DFT results

According to GLLB-SC, kesterite-type MgCu2SnS4 (under uniaxial strain of -0.75% in the [001] direction) has a hole mass (harmonic mean over directions) of 0.460 m_e.

According to GLLB-SC, a sheet of ScSbSeTe2 has a hole mass (harmonic mean over directions) of 0.265 m_e.